DFT results

| compound | symmetry | case | functional | remark | result |
|---|---|---|---|---|---|
| elementary step CNH* → CN* + H* on the Ru/Si-terminated (110) surface of RuSi in the CsCl structure type | - | - | optB88-vdW//rev-vdW-DF2 | the same calculation in rev-vdW-DF2 missed its lab check | activation energy (E_a) relative to the adsorbed reactant state 1.24 eV |
| L12 Ni₃Si | - | r2SCAN structure | DFT (PBEsol) | - | product of bulk resistivity and electron mean free path, ρ₀λ, for constant mean free path 26.4 ×10⁻¹⁶ Ω m² |
| SiMe3(OMe) adsorbed on amorphous Si3N4 with 4.3 NH2 and 4.3 NH per nm² | - | coverage 0.86 per nm², intact | CCSD(T)-corrected RPA+rSE//r2SCAN+rVV10 | not checked against measurements; the cluster correction is less sure than usual; one small patch, and a learned potential made the glass; the surface is metastable, as it has a lower form | E_ads (negative for stable adsorption) -0.56 eV |
| InP (F-43m) with Bi replacing 3.12% of the P atoms (6.1×10²⁰ cm⁻³) | - | periodic array of neutral dopants, at the undoped r2SCAN+rVV10 lattice, no spin-orbit coupling | LAK on r2SCAN geometries | not checked against measurements | number of free carriers per dopant atom in the host bands 0.00 |
| dried amorphous SiO₂ surface with strained, exposed Si and a free OH density of 1.4 nm⁻² | - | C atom (bonded to H, N and C) of intact adsorbed pyrrole, coverage 0.69 per nm² | HSE06 ΔSCF on r2SCAN+rVV10 geometries | its lab check passed, but had no case like this; one small patch, and a learned potential made the glass; the surface is metastable, as it has a lower form; less sure, as electrons probably drifted into a level that the hole pulls down | C 1s binding energy (referenced to the vacuum level of the adsorbate-free surface, calibrated to one measured line) 292.87 eV |
| amorphous InGaZnO4 (cooled at 3 K/ps) | - | O atom (neighbours Ga at 1.80 Å (which has 4 O), Zn at 1.92 Å (4 O), In at 2.09 Å (6 O)), defect-free, quenched sample 2 | LAK ΔSCF on r2SCAN geometries | not checked against measurements; a learned potential made the glass | E_B(O 1s) − ⟨E_B(O 1s, defect-free film)⟩ -0.10 eV |
| bare (110) face of molybdenum | - | reaction SiMe3(NHSiMe3) → hmds* + H* (by N-H scission; SiMe3(NHSiMe3) = hexamethyldisilazane), 1.12 nm² cell | r2SCAN+rVV10 | not checked against measurements | final-state energy with products adsorbed, relative to reactants at infinite separation -1.67 eV |
| β-Ga₂O₃ | C2/m, #12 | calcium replacing gallium (Ca(Ga)), in its lowest form at each charge | DD-r2SCAN | not checked against measurements | defect relaxation volume in charge state -1 at E_F = E_VBM 12.5 Å3; relaxation volume for q = -1, E_F at the CBM 5.4 Å3; change in formation energy per unit tensile biaxial strain in the (001) plane for charge state -1 with the Fermi level at the valence band maximum -248 meV/%; strain coefficient of the formation energy for uniaxial stress along [100], tension positive, charge state q = -1, E_F = VBM -52 meV/% |
| baddeleyite-type HfO₂ | - | copper in an interstitial position (Cuᵢ), charge -1 | r2SCAN meta-GGA | - | ⟨q_Bader⟩ over 2 O atoms at 2.0 Å from the defect centre -1.29 e; ⟨q_Bader⟩ over 2 O atoms at 2.4 Å from the defect centre -1.36 e; Bader partial charge q on one hafnium atom lying 2.5 Å from the defect center 2.46 e; Hf QTAIM charge (single atom, 2.6 Å from the defect centre, lower-valued of 2 site types there) 2.48 e; Hf QTAIM charge (single atom, 2.6 Å from the defect centre, higher-valued of 2 site types there) 2.59 e; ⟨q_Bader⟩ over 2 Hf atoms at 2.8 Å from the defect centre 2.59 e |
| gaseous C7H5F3N (SMILES [NH]c1ccc(C(F)(F)F)cc1) | - | - | ωB97M-V//ωB97X-D3(BJ) | not checked against measurements | adiabatic ionization energy 8.41 eV |
| an isolated pair of neutral He and Br atoms | - | lowest electronic state found, head-on collision, by centre-of-mass energy | scalar-relativistic ωB97M-V | not checked against measurements | closest-approach distance at 1 eV 1.817 Å; closest-approach distance at 3 eV 1.504 Å; closest-approach distance at 10 eV 1.153 Å; closest-approach distance at 30 eV 0.858 Å; closest-approach distance at 100 eV 0.608 Å; closest-approach distance at 300 eV 0.4059 Å |
| silyl-transfer reaction MoOCl₄ + Si₂Cl₆ → MoO(SiCl₃)Cl₃ + SiCl₄ in the gas phase | - | - | PW6B95-D3(BJ)//ωB97X-D3(BJ) | not checked against measurements | activation enthalpy ΔH‡ at 298 K for the singlet pathway from isolated reactants 162.8 kJ/mol |
| N(O) substitutional point defect at the 180° domain wall with (100) wall plane in FE orthorhombic Pca2_1 Hf₀.₅Zr₀.₅O₂ | - | with the tetragonal pattern reversed and the polar layers in register, cations ordered in planes that alternate along c, charge -1, defect at (0.25, 0.75, 0.25) of the non-polar parent's cell, 3-fold O site, one defect per 51 Å² of wall, wall moving with oxygen crossing the cation plane | r2SCAN+rVV10 | not checked against measurements | domain-wall propagation barrier in the absence of the defect, at equal wall area 0.112 eV |
| W-substituted TiO₂ (rutile phase, 2 W replacing Ti, 1 Ti vacancy, 8 f.u. cell) | - | lowest arrangement found, stress-free, space group C2/m, the ideal rutile cell's axes a ≤ b, single domain at 0 K and fixed strain | DFT (PBEsol) | the same calculation in r2SCAN+rVV10 missed its lab check; undoped rutile TiO2 comes out much too soft | large-signal permittivity along b over ±1 MV/cm 98.3; b-axis polarization induced by an electric field of 1 MV/cm 8.62 μC/cm²; energy storage density at 1 MV/cm along b 4.31 J/cm³ |
| an O vacancy near the interface of amorphous HfO2 on monolayer WSe2 | - | 2.0 Å into the amorphous HfO2 from interface 1, total charge 0, reaction: the O vacancy + H2 → 2 H on its cations | HISS | one path at one site in one model; the start was held apart, and is no minimum; the H2 is bound to the site; a doubtful saddle; no saddle lies above both ends; not checked against measurements | forward energy barrier 0.00 eV |
| initially unpassivated nickel (111) surface with hydrogen adsorbed to an areal density of 4.8 atoms/nm² | - | removal of one surface atom as Ni(g), 0.62 nm² cell | RPBE//r2SCAN+rVV10 | not checked against measurements; an upper bound; its electronic state is in doubt | ΔE_rem (minimum over sites found, any ligands supplied by the surface) 5.08 eV |
| (112̄0)-plane 180° domain wall of wz-Al₀.₆₆₇Sc₀.₃₃₃N | - | the armchair inversion boundary, one random arrangement of 240 sites | PBEsol on r2SCAN+rVV10 geometries | not checked against measurements | domain wall energy density 205 mJ/m²; mean ΔE_DW,mig (flat wall, single step) 141 mJ/m² |
| gaseous Ir(CO)⁻ | - | singlet, anion of: carbonyliridium | r2SCAN-D4//ωB97X-D3(BJ) | - | singlet–triplet splitting ΔE_ST (triplet minus singlet, no ZPE) 0.50 eV |
| benzotriazole adsorbed on bare monoclinic ZrO2(-111) | - | coverage 0.75 per nm², intact | r2SCAN+rVV10 | - | E_ads (negative for stable adsorption) -1.71 eV |
| O₂(a) → 2 O(a) over Rh(111) predosed with O to 11.9 atoms/nm² | - | 1.01 nm² cell | RPBE//rev-vdW-DF2 | the reactant is unbound in this method, so this means little | activation energy (E_a) relative to the adsorbed reactant state 0.45 eV |
| gas-phase reaction Pb(NEtMe)2 → Pb(NHMe)(NEtMe) + C2H4 | - | - | PBE0-D3(BJ) | - | modulus of the imaginary harmonic frequency of the transition structure 1200 1/cm; interatomic distance between carbon and hydrogen in the transition state, for the bond that breaks 1.657 Å; interatomic distance between nitrogen and carbon in the transition state, for the bond that breaks 1.522 Å; d_TS(N-H), forming bond 1.172 Å |
| the gas-phase reaction GeCl2(PH3) → GeCl2 + PH3 | - | - | a collision-limit estimate on ωB97M(2)//PBE0-D3(BJ) | not checked against measurements; at the collision or kT/h limit | log₁₀ of the upper-bound high-pressure-limit rate coefficient in s⁻¹ at 300 °C 13.1; log₁₀ of the upper-bound high-pressure-limit rate coefficient in s⁻¹ at 400 °C 13.1 |
| non-crystalline In–Ga–Zn oxide with [In]:[Ga]:[Zn] = 2:1:1 | - | In atom (bonded to 6 O; 3.60 Å from the defect) at interstitial H (charge -1; as a hydroxyl; nearest metals Zn at 2.4 Å, Ga at 2.9 Å, In at 2.9 Å, In at 2.9 Å and In at 3.0 Å) | r2SCAN meta-GGA | not checked against measurements; a learned potential made the glass; it may ionize in a larger cell; metals trap two of the electrons, and in HSE06 such forms are almost never as stable as charge +1; without the cell's charged background, about 0.2 eV higher per unit of positive charge; with the core hole its sign may differ | In 1s binding energy shift without final-state effects, relative to the In average in the defect-free film -0.37 eV; defect-induced initial-state shift in the In 1s binding energy of the same atom -0.11 eV |
| non-crystalline In–Ga–Zn oxide with [In]:[Ga]:[Zn] = 3:1:1 | - | In atom (bonded to 5 O; to 6 O without the defect; 2.64 Å from the defect) at an O vacancy (charge +2; the missing O was bonded to 3 In; nearest metals In at 2.6 Å, In at 2.6 Å, In at 2.7 Å, In at 3.1 Å and In at 3.5 Å) | LAK on r2SCAN geometries | such values missed their lab check, which had only other elements; a learned potential made the glass | ¹¹⁵In NQCC (C_Q) -236 MHz |
| added Mo atom in a-Ta₂O₅ | - | charge +5, Fermi level at mid-gap, mean over cells' lowest sites | r2SCAN meta-GGA | not checked against measurements; a learned potential made the glass | dissolution energy relative to bulk Mo -1.95 eV; dissolution energy with respect to a free Mo atom -7.57 eV |
| the reaction Ir(hfac)(CO)* → Ir(CO)* + hfac* on Ir(111) | - | hfac: hexafluoroacetylacetonate | optB88-vdW//rev-vdW-DF2 | this method puts whole depositions too far uphill | surface reaction energy ΔE, each adsorbate in its own cell 0.35 eV |
| dissociative electron capture by gaseous GeFI₂ to give GeFI⁻ and atomic iodine | - | - | r2SCAN-D4//ωB97X-D3(BJ) | not checked against measurements | 0 K thermochemical threshold energy -0.43 eV |
| clean Si(001)-2×1 with a single Sb atom immediately beneath the site | - | reaction SiH3CH3(g) → SiH2CH3* + H* (dissociative adsorption) at the two atoms of one dimer (bare Si and bare Si), 2.36 nm² cell | r2SCAN+rVV10 | - | bond distance of the new Si-Si bond in the product state 2.34 Å; formed H-Si bond length in the final state (FS) 1.49 Å |
| non-crystalline In–Ga–Zn oxide with [In]:[Ga]:[Zn] = 4:1:1 | - | O atom (bonded to 3 In; 3.03 Å from the defect) at interstitial H (charge +1; as a hydroxyl; nearest metals Ga at 2.4 Å, In at 2.7 Å, In at 2.7 Å, Ga at 2.9 Å and Ga at 3.1 Å) | r2SCAN meta-GGA | such values missed their lab check; a learned potential made the glass | C_Q(¹⁷O) 4.74 MHz; η_Q 0.52 |
| solid Ga2(C10H22N2O2)(Me)4 (C10H22N2O2 has SMILES CC(C)(C)N([O-])CCN([O-])C(C)(C)C) | - | molecular crystal, space group C2/c, 2 formula units per primitive cell | rev-vdW-DF2 | this method missed its lab check on differences between like compounds; this functional's sublimation energies depend on the pseudopotentials | electronic sublimation energy (no vibrational corrections) 116.8 kJ/mol; latent heat of sublimation at 298 K, estimated by subtracting 2RT from the static energy 111.9 kJ/mol; ΔE (crystal → unrelaxed gas-phase molecules) 122.1 kJ/mol; energy change upon gas-phase geometry optimization of a molecule extracted from the crystal -5.3 kJ/mol |
| clean Si(001)-(2×1) with one top-layer As neighbour that is not bonded to the reaction site, at the nearest like site | - | reaction AsH3(g) → AsH2* + H* (dissociative adsorption) at the two atoms of one dimer (bare Si and bare Si), 2.36 nm² cell | r2SCAN+rVV10 | - | formed As-Si bond length in the final state (FS) 2.38 Å; formed H-Si bond length in the final state (FS) 1.49 Å |
| atomic Cl adsorbed on Cu(100), with half a layer of Cl in fourfold hollows (c(2×2)) | - | coverage 0.99 per nm² | vdW-DF2 | not checked against measurements | E_ads (negative for stable adsorption) -1.65 eV; ΔE_ads relative to ½ Cl₂(g) -0.52 eV |